Calculated properties

vdW-DF-C09 gives PbCdSSe [R3m] (remark: without LO-TO splitting) a highest Γ-point phonon frequency of 213 cm⁻¹.
PBEsol predicts that titanium orthosilicate [F4̄3m, #216] (under 3 GPa pressure) (remark: without LO-TO splitting) has a highest Γ-point phonon frequency of 1110 cm⁻¹.